DFT results

LC-ωPBE run on Cd3HgS3Te (R3m, No. 160) finished: elastic constant C33 = 101.7 GPa, elastic constant C44 = 16.33 GPa, Poisson's ratio (Hill average) = 0.366, longitudinal speed of sound in a polycrystal = 3.888 km/s, transverse speed of sound in a polycrystal = 1.787 km/s, elastic Debye temperature = 200.8 K
DFT (LDA) run on sodium gallium tin oxide NaGaSnO4 (I-4, No. 82) (remark: doubtful: it relaxed to a cell whose proportions differ from the given one's by over 8%) finished: elastic constant C33 = 32.92 GPa, elastic constant C44 = 18.50 GPa, Poisson's ratio (Hill average) = 0.322, longitudinal speed of sound in a polycrystal = 3.772 km/s, transverse speed of sound in a polycrystal = 1.934 km/s, elastic Debye temperature = 261.5 K
DFT-PBEsol run on TiZrBi (I4/mmm) finished: elastic constant C33 = 196.7 GPa, elastic constant C44 = 7.08 GPa, Poisson's ratio (Hill average) = 0.410
DFT-PBEsol run on Hf2ZrCN2 (P3m1, No. 156) finished: elastic constant C33 = 460.8 GPa, elastic constant C44 = 203.5 GPa, Poisson's ratio (Hill average) = 0.219, longitudinal speed of sound in a polycrystal = 6.653 km/s, transverse speed of sound in a polycrystal = 3.989 km/s, elastic Debye temperature = 576.1 K
DFT-PBEsol run on GaGeSb (R-3m) finished: elastic constant C33 = 116.2 GPa, elastic constant C44 = 26.75 GPa, Poisson's ratio (Hill average) = 0.267, Vickers hardness (empirical estimate) = 4.548 GPa, longitudinal speed of sound in a polycrystal = 4.160 km/s, transverse speed of sound in a polycrystal = 2.345 km/s
DFT-PBEsol run on W2TiC3 (I4/mmm) finished: elastic constant C33 = 751.2 GPa, elastic constant C44 = 149.8 GPa, Poisson's ratio (Hill average) = 0.248, longitudinal speed of sound in a polycrystal = 7.091 km/s, transverse speed of sound in a polycrystal = 4.106 km/s, elastic Debye temperature = 627.0 K
DFT-PBEsol run on Ta-V-Mo compound Ta2VMo2 (R-3m, No. 166) finished: elastic constant C33 = 299.8 GPa, elastic constant C44 = 93.11 GPa, Poisson's ratio (Hill average) = 0.355, longitudinal speed of sound in a polycrystal = 5.077 km/s, transverse speed of sound in a polycrystal = 2.407 km/s, elastic Debye temperature = 322.0 K
DFT-PBEsol run on Pd-Sn compound Pd2Sn3 (P-3m1, No. 164) finished: elastic constant C33 = 88.63 GPa, elastic constant C44 = 19.48 GPa, Poisson's ratio (Hill average) = 0.416, longitudinal speed of sound in a polycrystal = 3.533 km/s, transverse speed of sound in a polycrystal = 1.339 km/s, elastic Debye temperature = 161.3 K
DFT-PBEsol run on Hf2Ti4CN5 (P3m1, No. 156) finished: elastic constant C33 = 499.1 GPa, elastic constant C44 = 212.5 GPa, Poisson's ratio (Hill average) = 0.223, longitudinal speed of sound in a polycrystal = 7.901 km/s, transverse speed of sound in a polycrystal = 4.718 km/s, elastic Debye temperature = 718.1 K
DFT-HSE06 run on Nb-Ta compound NbTa3 (P42/mmc, No. 131) finished: elastic constant C33 = 253.9 GPa, elastic constant C44 = 58.79 GPa, Poisson's ratio (Hill average) = 0.356, longitudinal speed of sound in a polycrystal = 4.500 km/s, transverse speed of sound in a polycrystal = 2.127 km/s, elastic Debye temperature = 269.5 K [expt.: Nb0.25Ta0.75 (alloy, Im-3m): Debye temperature = 260 K]
DFT-PBEsol run on LiCa2BiO (P4/mmm) finished: elastic constant C33 = 89.05 GPa, elastic constant C44 = 53.33 GPa, Poisson's ratio (Hill average) = 0.184, longitudinal speed of sound in a polycrystal = 4.764 km/s, transverse speed of sound in a polycrystal = 2.964 km/s, elastic Debye temperature = 358.4 K
DFT-PBEsol run on WMoPt4 (P4/mmm) finished: elastic constant C33 = 447.3 GPa, elastic constant C44 = 120.3 GPa, Poisson's ratio (Hill average) = 0.310, longitudinal speed of sound in a polycrystal = 4.847 km/s, transverse speed of sound in a polycrystal = 2.542 km/s, elastic Debye temperature = 343.1 K
DFT-PBEsol run on lanthanum ruthenium indium boride LaRu2In2B (P4/mmm, No. 123) finished: elastic constant C33 = 215.7 GPa, elastic constant C44 = 72.54 GPa, Drude plasma energy (mean over directions) = 2.629 eV, Drude plasma energy (in the basal plane) = 2.388 eV, Drude plasma energy (along c) = 3.056 eV, resistivity times mean free path, ρλ (mean over directions) = 29.68 10⁻¹⁶ Ω m²
DFT-PBEsol run on Zr3C2N (P-3m1, No. 164) finished: elastic constant C33 = 469.5 GPa, elastic constant C44 = 192.4 GPa, Drude plasma energy (mean over directions) = 5.166 eV, Drude plasma energy (in the basal plane) = 5.562 eV, Drude plasma energy (along c) = 4.265 eV, resistivity times mean free path, ρλ (mean over directions) = 15.50 10⁻¹⁶ Ω m²
DFT-PBEsol run on zirconium titanium nickel silicide ZrTi2Ni3Si3 (P3m1, No. 156) finished: elastic constant C33 = 292.9 GPa, elastic constant C44 = 92.54 GPa, Poisson's ratio (Hill average) = 0.259, longitudinal speed of sound in a polycrystal = 7.220 km/s, transverse speed of sound in a polycrystal = 4.115 km/s, elastic Debye temperature = 556.5 K
HSEsol run on YScSb (P4/nmm) finished: elastic constant C33 = 173.8 GPa, elastic constant C44 = 45.61 GPa, Poisson's ratio (Hill average) = 0.238, longitudinal speed of sound in a polycrystal = 5.082 km/s, transverse speed of sound in a polycrystal = 2.982 km/s, elastic Debye temperature = 337.6 K
DFT-PBEsol run on Ni-Cu-Ag compound NiCu3Ag2 (P-3m1, No. 164) finished: elastic constant C33 = 253.2 GPa, elastic constant C44 = 45.96 GPa, Poisson's ratio (Hill average) = 0.347, longitudinal speed of sound in a polycrystal = 4.766 km/s, transverse speed of sound in a polycrystal = 2.308 km/s, elastic Debye temperature = 327.7 K
DFT-PBEsol run on Ga2SbN2As (P3m1, No. 156) finished: elastic constant C33 = 153.4 GPa, elastic constant C44 = 44.54 GPa, Drude plasma energy (mean over directions) = 2.994 eV, Drude plasma energy (in the basal plane) = 3.640 eV, Drude plasma energy (along c) = 0.625 eV, resistivity times mean free path, ρλ (mean over directions) = 35.82 10⁻¹⁶ Ω m²
DFT-PBEsol run on Na2SrPbBr6 (R3) finished: elastic constant C33 = 24.23 GPa, elastic constant C44 = 8.39 GPa, Poisson's ratio (Hill average) = 0.352, longitudinal speed of sound in a polycrystal = 2.589 km/s, transverse speed of sound in a polycrystal = 1.237 km/s, elastic Debye temperature = 129.3 K
DFT-PBEsol run on Ta-V-W compound TaV5W2 (I4/mmm, No. 139) finished: elastic constant C33 = 337.7 GPa, elastic constant C44 = 40.30 GPa, Poisson's ratio (Hill average) = 0.388, longitudinal speed of sound in a polycrystal = 5.063 km/s, transverse speed of sound in a polycrystal = 2.165 km/s, elastic Debye temperature = 300.9 K
DFT-HSE06 run on iridium platinum nickel silicide IrPtNi2Si2 (P4mm, No. 99) finished: elastic constant C33 = 416.4 GPa, elastic constant C44 = 94.96 GPa, Poisson's ratio (Hill average) = 0.351, longitudinal speed of sound in a polycrystal = 5.370 km/s, transverse speed of sound in a polycrystal = 2.575 km/s, elastic Debye temperature = 373.6 K
DFT (LDA) run on InPO4 (I41/amd, No. 141) finished: elastic constant C33 = 420.1 GPa, elastic constant C44 = 74.56 GPa, Poisson's ratio (Hill average) = 0.329, longitudinal speed of sound in a polycrystal = 6.959 km/s, transverse speed of sound in a polycrystal = 3.514 km/s, elastic Debye temperature = 532.1 K
DFT-PBEsol run on La-Co-Ga compound LaCoGa5 (P4/mmm, No. 123) finished: elastic constant C33 = 171.4 GPa, elastic constant C44 = 52.08 GPa, Poisson's ratio (Hill average) = 0.239, longitudinal speed of sound in a polycrystal = 4.777 km/s, transverse speed of sound in a polycrystal = 2.799 km/s, elastic Debye temperature = 352.3 K
DFT-PBEsol run on Y2NiCuC (P4/mmm) finished: elastic constant C33 = 297.8 GPa, elastic constant C44 = 36.78 GPa, Drude plasma energy (mean over directions) = 4.372 eV, Drude plasma energy (in the basal plane) = 3.774 eV, Drude plasma energy (along c) = 5.373 eV, resistivity times mean free path, ρλ (mean over directions) = 12.00 10⁻¹⁶ Ω m²
DFT-HSE06 run on Zr2Ir3Cd2 (R-3m) finished: elastic constant C33 = 220.5 GPa, elastic constant C44 = 30.16 GPa, Poisson's ratio (Hill average) = 0.355, longitudinal speed of sound in a polycrystal = 4.109 km/s, transverse speed of sound in a polycrystal = 1.951 km/s, elastic Debye temperature = 245.8 K
DFT-PBEsol run on SrCd2Al3 (P6/mmm) finished: elastic constant C33 = 100.4 GPa, elastic constant C44 = 19.34 GPa, Drude plasma energy (mean over directions) = 6.371 eV, Drude plasma energy (in the basal plane) = 6.244 eV, Drude plasma energy (along c) = 6.618 eV, resistivity times mean free path, ρλ (mean over directions) = 11.11 10⁻¹⁶ Ω m²
DFT-PBEsol run on CsNa2SbO4 (I-42m, No. 121) finished: elastic constant C33 = 44.39 GPa, elastic constant C44 = 15.99 GPa, Poisson's ratio (Hill average) = 0.301, longitudinal speed of sound in a polycrystal = 3.865 km/s, transverse speed of sound in a polycrystal = 2.063 km/s, elastic Debye temperature = 261.6 K
DFT-PBEsol run on BaRuCoAs2 (I-4m2) finished: elastic constant C33 = 106.1 GPa, elastic constant C44 = 42.40 GPa, Drude plasma energy (mean over directions) = 3.258 eV, Drude plasma energy (in the basal plane) = 3.516 eV, Drude plasma energy (along c) = 2.669 eV, resistivity times mean free path, ρλ (mean over directions) = 19.09 10⁻¹⁶ Ω m²
DFT-PBEsol run on Mg-Rh-Ag compound Mg4RhAg (P4/mmm, No. 123) finished: elastic constant C33 = 68.31 GPa, elastic constant C44 = 63.00 GPa, Poisson's ratio (Hill average) = 0.261, longitudinal speed of sound in a polycrystal = 4.898 km/s, transverse speed of sound in a polycrystal = 2.786 km/s, elastic Debye temperature = 353.3 K
HSEsol run on CsLiMnTe2 (I-4m2) (remark: not the ground state) finished: elastic constant C33 = 30.51 GPa, elastic constant C44 = 12.28 GPa, largest spin moment on one atom = 4.617 μB, Poisson's ratio (Hill average) = 0.239, longitudinal speed of sound in a polycrystal = 2.878 km/s, transverse speed of sound in a polycrystal = 1.685 km/s
rVV10 run on tungsten titanium molybdenum telluride W2TiMoTe8 (P3m1, No. 156) finished: elastic constant C33 = 47.10 GPa, elastic constant C44 = 13.97 GPa, Poisson's ratio (Hill average) = 0.255
GAM run on rubidium potassium sulfide RbK3S2 (P-4m2, No. 115) finished: elastic constant C33 = 33.13 GPa, elastic constant C44 = 7.41 GPa, Poisson's ratio (Hill average) = 0.285, longitudinal speed of sound in a polycrystal = 3.820 km/s, transverse speed of sound in a polycrystal = 2.096 km/s, elastic Debye temperature = 210.1 K